Computed values

Calculations on B substituting for N in TaNbCN (space group P3m1) (1 in 9) with PBEsol yield an a of 2.992 Å, a lattice parameter c of 5.710 Å, a ⟨d⟩ from the doped site to its 6 NNs of 2.276 Å and a change in cell volume per atom of 1.029 %.

With PBE, we obtain for substitutional Zn on the Al site (Zn<sub>Al</sub>) in AlN (space group #216) (with 12.5% zinc) a net spin magnetization integrated over the cell of 0.995 μB and a largest atomic spin magnetic moment of 0.157 μB.

Calculations on a neutral C interstitial (C<sub>i</sub>) in Nb<sub>3</sub>Sb (space group #131) ((001) biaxial strain ε = -2.4%, 32-atom cell, Nb-rich limit) with PET-OMat-S (machine-learned potential) yield an E<sub>form</sub> of 2.38 eV.

Calculations on neutral Nb on the Ta site (Nb<sub>Ta</sub>) in MgTaNbO<sub>6</sub> (space group #102) (supercell size: 36 atoms, reference: pure elements) with LDA (remark: doubtful: it includes the strain energy of another functional's geometry) yield an E<sub>form</sub> of 0.62 eV.

Calculations on L12 Ni<sub>3</sub>Fe (space group #221) with WC yield a calculated bandgap energy of 0.00 eV.

With LDA, we obtain for a neutral Cu vacancy (V<sub>Cu</sub>) in RuCuAl<sub>4</sub> (space group #166) (supercell of 24 atoms) a density of states within about 0.4 eV of the Fermi energy of 0.392 states/eV per atom.

With PET-MAD-S 1.6 (machine-learned potential), we obtain for the (100) face of ordered MgSn<sub>0.5</sub>Si<sub>0.5</sub>N<sub>2</sub> (space group #82) (7.1 Å thick layer) a surface formation energy of 3.14 J/m^2.

With PBE, we obtain for substitutional In on the Li site (In<sub>Li</sub>) in LiPt<sub>2</sub>Sn (space group #194) (1/8 substitution) a density of states within about 0.4 eV of the Fermi energy of 0.441 states/eV per atom.

With MACE-MPA-0 (machine-learned potential), we obtain for ordered Ge<sub>0.5</sub>Si<sub>0.5</sub>O<sub>2</sub> (space group #4) a formation energy of -2.38 eV/atom.

Calculations on an atomically thin sheet of BN (space group #187) (3L) with rev-vdW-DF2 (remark: doubtful) yield a m<sub>e</sub>* of 0.52 m₀.

Calculations on the (110) surface of ZnTe (space group F-43m) (15.3 Å film) with HSE06@PBE yield an electron affinity of 3.39 eV. Experiment gives ZnTe (zincblende, F-43m) an electron affinity of 3.53 eV (300 K).

With SevenNet-0 (machine-learned potential), we obtain for TiNbN<sub>2</sub> (space group #187) a second-order elastic constant C<sub>44</sub> of 112.0 GPa, a Poisson's ratio (Voigt–Reuss–Hill average) of 0.307, a polycrystalline longitudinal elastic wave velocity v<sub>l</sub> of 8.727 km/s, a transverse acoustic velocity v<sub>T</sub> in polycrystalline form of 4.605 km/s and a Θ<sub>D</sub> (elastic) of 700.2 K.

Calculations on substitutional C on the B site (C<sub>B</sub>) in Ni<sub>2</sub>B (space group #140) (1/8 substitution) with r²SCAN yield a substitutional energy of 2.25 eV.

With HSE06@PBE, we obtain for the (10-10) face of 2H-AlP (13.4 Å thick layer) a calculated direct gap E<sub>g</sub>,dir of 2.699 eV. As measured, bulk AlP (F-43m) has a smallest direct gap of 3.6 eV (298 K).

Calculations on MgZrO3 (space group R3c) with PET-OMat-S (machine-learned potential) yield a V/N of 11.8 Å^3/atom.

Calculations on the (110) face of cubic BAs (space group #216) (10.2 Å thick layer) with HSE06 yield an electron affinity of 4.43 eV.